Simulation summary

compound, space group, case, method, result
Si8Ti3V, "C2, monoclinic", "aluminum-for-silicon substitution (Al_Si) (site 5 of 6), 1/24 substitution", r2SCAN+SOC, density of states within about 0.4 eV of the Fermi energy 0.316 states/eV per atom
AgCuNiSn, "Ama2, orthorhombic", "gold-for-copper substitution (Au_Cu), 1/8 substitution", HSE12s, density of states within about 0.4 eV of the Fermi energy 0.300 states/eV per atom
ClI2Zr, "Ama2, orthorhombic", -, optB86b-vdW, density of states within about 0.4 eV of the Fermi energy 0.607 states/eV per atom
BLaPtRh2, "P2/m, monoclinic", -, r2SCAN meta-GGA, density of states within about 0.4 eV of the Fermi energy 0.231 states/eV per atom
AsIr4La2P3, "P-4m2, tetragonal", "tin-for-arsenic substitution (Sn_As), 1/4 substitution", GGA-PBEsol, density of states within about 0.4 eV of the Fermi energy 0.483 states/eV per atom
AsCaCu, "P-6m2, hexagonal", "neutral calcium vacancy (V_Ca), 24 atoms per supercell", DFT-LDA, density of states within about 0.4 eV of the Fermi energy 0.284 states/eV per atom
Al3Pt2, "P-3m1, trigonal", "molybdenum-for-platinum substitution (Mo_Pt), 1/18 substitution", r2SCAN+rVV10, density of states within about 0.4 eV of the Fermi energy 0.265 states/eV per atom
AsGa2In2N3, "R3m, rhombohedral", -, r2SCAN+rVV10, density of states within about 0.4 eV of the Fermi energy 0.065 states/eV per atom
BPd6Y2, "Fm-3m, cubic", "neutral boron vacancy (V_B), 36 atoms per supercell", r2SCAN+SOC, density of states within about 0.4 eV of the Fermi energy 0.270 states/eV per atom
Au2Nb, "P6/mmm, hexagonal", "palladium-for-niobium substitution (Pd_Nb), 1/9 substitution", MS-PBEl, density of states within about 0.4 eV of the Fermi energy 0.423 states/eV per atom
FeS4Sc2, "I41/amd, tetragonal", "neutral lithium interstitial (Li_i), 28 atoms per supercell", optB88-vdW, density of states within about 0.4 eV of the Fermi energy 0.350 states/eV per atom; spin polarisation in the vicinity of the Fermi level -92.97 %; net μ_spin per cell 15 Bohr magnetons; highest spin moment of any atom 3.149 Bohr magnetons
AlMoV6, "Pm-3, cubic", "tin-for-aluminum substitution (Sn_Al), 1/4 substitution", BEEF-vdW, density of states within about 0.4 eV of the Fermi energy 1.113 states/eV per atom